First-principles data

DFT (PBE) gives Zn$_{3}$Tl$_{3}$Al$_{2}$GaO$_{12}$ (Cm, no. 8) a ΔH$_{f}$ of -1.52 eV atom⁻¹.
DFT (PBE) gives substitutional Cd on the In site in ordered Sc$_{0.25}$In$_{0.5}$Al$_{0.25}$N (P-42m, no. 111) (25% Cd substitution) a total spin moment m$_{s}$ of the cell of 1 μB and a maximum site-projected spin moment of 0.166 μB.
DFT (PBE) gives a (110)-oriented ordered In$_{0.5}$Al$_{0.5}$N surface (I-42d, no. 122) (5.0 Å thin film) an ionisation energy of 4.98 eV.
DFT (PBE) gives a (100)-oriented WGeSi surface (C2/m, no. 12) (4.1 Å thin film) a work function of 4.90 eV.
DFT (PBE) predicts that HfPb2Si3N8 (C2) (remark: doubtful: the gap is so narrow that the bands may be inverted) has a CBM effective mass of 0.19 mₑ.
DFT (PBE) gives a (11-20)-oriented NiZnInSb surface (P3m1, no. 156) (8.5 Å thin film) a surface formation energy of 0.75 J/m^2.
DFT-LDA gives substitutional As on the P site in Na$_{4}$HgP$_{2}$ (R-3m, no. 166) (1 in every 8 substituted) a substitution energy of -0.16 eV.
DFT (PBEsol) gives Y$_{3}$BiO$_{4}$SeS (Amm2, no. 38) a transverse acoustic velocity v$_{T}$ in polycrystalline form of 2.098 km s⁻¹ and a θ$_{D}$ from elastic constants of 273.6 K.
PBE0@PBE gives K2NaNb3S9 (P3m1) a theoretical band-gap energy of 2.07 eV.
r2SCAN meta-GGA predicts that LuScTa2O8 (Cm) has an average volume per atom of 14.3 Å3/atom.
PBE+D3 predicts that a free-standing 2D crystal of ordered GaSe$_{0.5}$S$_{0.5}$ (R3m, no. 160) (layer count 1) (remark: doubtful) has an ionisation energy of 5.99 eV.
DFT-LDA gives a neutral Si-site vacancy (next to 1 Ge and 3 Si) in ordered Si$_{0.5}$Ge$_{0.5}$ (R3m, no. 160) (in-plane biaxial strain of +2.4%, (0001) orientation (pseudocubic {111}), 32-atom simulation cell) a theoretical E$_{gap}$ (HOMO-LUMO) of 0.000 eV.
DFT (PBE) predicts that a (100)-oriented ordered Ga$_{0.6}$Al$_{0.4}$P$_{0.2}$Sb$_{0.8}$ surface (Imm2, no. 44) (4.2 Å thin film) has an EA of 4.19 eV.
DFT (PBE) predicts that a neutral Ga-on-Al antisite defect (next to 2 As and 2 P) in ordered Ga$_{0.25}$Al$_{0.75}$P$_{0.25}$Sb$_{0.25}$As$_{0.5}$ (Amm2, no. 38) (cell size N$_{atoms}$ = 32) has a mean radial displacement of the defect's first coordination shell (positive outward) of 0.014 Å and a displacement d$_{max}$ of the most displaced host atom of 0.016 Å.
DFT (PBE) gives substitutional Ga on the Si site in ordered MgGe$_{0.5}$Si$_{0.5}$N$_{2}$ (P2$_{1}$, no. 4) (1 in every 4 substituted) (remark: doubtful: it includes the strain energy of another functional's geometry) a substitution energy of 4.13 eV.
DFT (PBE) gives HfZrCN (P3m1) an elastic stiffness coefficient c$_{13}$ of 94.70 GPa, an elastic stiffness coefficient c$_{33}$ of 528.0 GPa, an elastic stiffness coefficient c$_{44}$ of 111.1 GPa, a ν$_{H}$ of 0.245, a polycrystalline longitudinal elastic wave velocity v$_{l}$ of 6.569 km s⁻¹ and a transverse acoustic velocity v$_{T}$ in polycrystalline form of 3.816 km s⁻¹.
LDA+U predicts that a free-standing 2D crystal of InCr$_{3}$O$_{4}$Cl$_{4}$ (Pmm2, no. 25) (2-layer slab) (remark: doubtful) has an ionisation energy of 6.22 eV.
r2SCAN meta-GGA predicts that ordered NbAs$_{0.25}$P$_{0.75}$ (Pmm2, no. 25) has a mean density of states in a window of roughly ±0.4 eV centred on E$_{F}$ of 0.238 states/eV per atom.
HSE06 hybrid DFT predicts that a free-standing 2D crystal of HfSTe (remark: doubtful: the step to a band edge, which was taken from another method's bands, may not hold here) has a theoretical band-gap energy of 0.00 eV.
HSE06 hybrid DFT predicts that rock-salt LiCl has a theoretical lowest direct bandgap of 7.693 eV. Experimentally, it has a band gap of 9.4 eV (rock salt, mostly low-temperature values).
DFT (PBE) gives Ag2AlF5 (P4/mmm) (remark: doubtful: the cell is unstable against strain in DFT) a bulk modulus B$_{0}$ of 46 GPa.
DFT (PBE) gives a (010)-cut slab of ordered Mg$_{0.25}$Zn$_{0.75}$O (thickness ≈ 8 Å, indexed as {110} in the underlying tetragonal cell) (remark: doubtful: the gap is so narrow that the bands may be crossed or inverted) a theoretical band-gap energy of 0.07 eV.
HSE06 hybrid DFT predicts that orthorhombic CsPbBr3 (Pnma) has a theoretical band-gap energy of 3.72 eV.
PBE+D3(BJ) gives ordered InTe$_{0.5}$Se$_{0.5}$ (R3m, no. 160) a unit cell dimension a of 4.174 Å, a c of 25.37 Å, a density of 5.678 g cm⁻³, a mean nearest-neighbor separation of 2.747 Å and an average interlayer spacing of 8.456 Å.